first intermediate in the aqueous cleavage of the Si-N bond of Si(OH)3-NHSiH3 (a cluster model of silicon nitride) by OH⁻ with N(CH3)4⁺, 3 further explicit waters, etchant at 1 mol/L, its parts already together, associative path; at this point: adduct / B3LYP-D4/C-PCM / distance between the central Si and the leaving N: 1.744 Å
the third intermediate in the aqueous cleavage of the Si-N bond of Si(NHSiH3)2(NH2)-NH2 (a cluster model of silicon nitride) by acid hydrolysis with H3O⁺, 3 further explicit waters, etchant at 1 mol/L, associative path; at this point: adduct / B3LYP-D4/C-PCM / distance between the central Si and the leaving N: 1.994 Å / Si–O bond distance (new bond): 1.665 Å / angle between the newly formed bond and the leaving-group bond: 90 degrees
gas-phase reaction Si(CH3)3(N(CH3)2) + SiH3OH → Si(CH3)3(OSiH3) + HN(CH3)2, second reactant: a molecular model of a lone silanol, in its smallest model; surface modeled: silica / ωB97X-D3(BJ) / r(Si–N) of the reacting bond in the first reactant: 1.74 Å / MBO(Si–N) for the reacting bond in the first reactant: 1.07 / Hirshfeld atomic charge on silicon in reactant 1: 0.41 e / second reactant's reacting H–O bond length: 0.96 Å / Mayer bond order of the reacting H-O bond in the second reactant: 0.94
initial intermediate in the rupture of the Si-N bond of Si(NH₂)₃-NHSi(NH₂)₃, a molecular model of silicon nitride, by the OH⁻ anion in water, 3 further explicit waters, etchant at 1 mol/L, associative path; at this point: adduct / B3LYP-D4/C-PCM / distance between the central Si and the leaving N: 1.792 Å / Si–O bond distance (new bond): 1.795 Å / angle between the newly formed bond and the leaving-group bond: 92 degrees
seventh transition state in the aqueous cleavage of the Si-N bond of Si(NH2)3-NHSi(CH3)3 (a cluster model of SiCN) by water (helped by H3PO4), 3 further explicit waters, etchant at 1 mol/L, associative path; at this point: Si-N breaks / B3LYP-D4/C-PCM / distance between the central Si and the leaving N: 2.666 Å / magnitude of the imaginary vibrational frequency: 96 cm-1
first transition state of the Si-N bond-breaking wet-etch reaction between aqueous HF and SiF₃-NHSiH₃ (SiN_x cluster model), 3 further explicit waters, etchant at 1 mol/L, associative path; at this point: Si-F forms and 2 H transfers / B3LYP-D4/C-PCM / distance between the central Si and the leaving N: 1.689 Å / magnitude of the imaginary vibrational frequency: 168 cm-1 / incipient Si–F bond length: 2.357 Å / forming bond–leaving group bond angle: 80 degrees
first transition state in the aqueous cleavage of the Si-N bond of Si(NH2)2(OH)-NHSiH3 (a cluster model of silicon nitride) by HF with H3PO4, 3 further explicit waters, etchant at 1 mol/L, its parts already together, associative path; at this point: Si-F forms / B3LYP-D4/C-PCM (remark: the vibrations don't confirm a saddle) / distance between the central Si and the leaving N: 1.676 Å / magnitude of the imaginary vibrational frequency: 29 cm-1 / incipient Si–F bond length: 3.014 Å / forming bond–leaving group bond angle: 75 degrees
the second transition state in the aqueous cleavage of the Si-N bond of Si(NHSiH3)2(OH)-NHSiH3 (a cluster model of silicon nitride) by HF with HCl, 3 further explicit waters, etchant at 1 mol/L, its parts already together, associative path; at this point: H transfer / B3LYP-D4/C-PCM / distance between the central Si and the leaving N: 1.801 Å / magnitude of the imaginary vibrational frequency: 866 cm-1
second transition state in the aqueous cleavage of the Si-N bond of Si(OH)-NH at a corner of the cage Si4(NH)6, whose other corners bear H (a cluster model of silicon nitride) by HF, 3 further explicit waters, etchant at 1 mol/L, associative path; at this point: Si-N breaks / B3LYP-D4/C-PCM / distance between the central Si and the leaving N: 2.494 Å / magnitude of the imaginary vibrational frequency: 152 cm-1
second transition state in the aqueous cleavage of the Si-N bond of Si(OH)3-N(SiH3)2 (a cluster model of silicon nitride) by F⁻ with NH4⁺, 3 further explicit waters, etchant at 1 mol/L, its parts already together, associative path; at this point: H transfer / B3LYP-D4/C-PCM / distance between the central Si and the leaving N: 1.933 Å / magnitude of the imaginary vibrational frequency: 1111 cm-1
third transition state in the aqueous cleavage of the Si-N bond of Si(NHSiH3)(NH2)2-NHSiH3 (a cluster model of silicon nitride) by acid hydrolysis with H3O⁺, 3 further explicit waters, etchant at 1 mol/L, associative path; at this point: 3 H transfers / B3LYP-D4/C-PCM / distance between the central Si and the leaving N: 1.744 Å / magnitude of the imaginary vibrational frequency: 563 cm-1
the first transition state in the aqueous cleavage of the Si-N bond of SiF3-NHSiH3 (a cluster model of silicon nitride) by acid hydrolysis with H3O⁺, 3 further explicit waters, etchant at 1 mol/L, associative path; at this point: Si-O forms / B3LYP-D4/C-PCM / distance between the central Si and the leaving N: 1.683 Å / magnitude of the imaginary vibrational frequency: 128 cm-1 / incipient Si–O bond length: 2.300 Å / forming bond–leaving group bond angle: 83 degrees
first transition state in the aqueous cleavage of the Si-N bond of Si(NHSiH3)(OSiH3)(OH)-NHSiH3 (a cluster model of silicon oxynitride) by HF, 3 further explicit waters, etchant at 1 mol/L, associative path; at this point: Si-F forms / B3LYP-D4/C-PCM / distance between the central Si and the leaving N: 1.690 Å / magnitude of the imaginary vibrational frequency: 106 cm-1 / incipient Si–F bond length: 2.481 Å / forming bond–leaving group bond angle: 79 degrees
gaseous Si(NH2)(OMe)⁻, doublet, anion of: amido(methoxo)silicon / ωB97X-D3(BJ) (remark: more diffuse functions might bind the anion more; the ion is at best metastable) / Si–N distance: 1.812 Å / Si–O distance: 1.758 Å / N-Si-O bond angle: 98 degrees
the first intermediate in the aqueous cleavage of the Si-N bond of Si(OH)2-NH in the ring Si(OH)2NH(SiH2NH) (a cluster model of silicon nitride) by water (helped by H3PO4), 3 further explicit waters, etchant at 1 mol/L, associative path; at this point: adduct / B3LYP-D4/C-PCM / distance between the central Si and the leaving N: 1.736 Å
second TS of H₃PO₄-promoted hydrolytic Si–N bond scission in aqueous Si(NHSiH₃)F₂-NHSiH₃ (a molecular model of silicon nitride), 3 further explicit waters, etchant at 1 mol/L, associative path; at this point: 2 H transfers / B3LYP-D4/C-PCM / distance between the central Si and the leaving N: 1.732 Å / magnitude of the imaginary vibrational frequency: 592 cm-1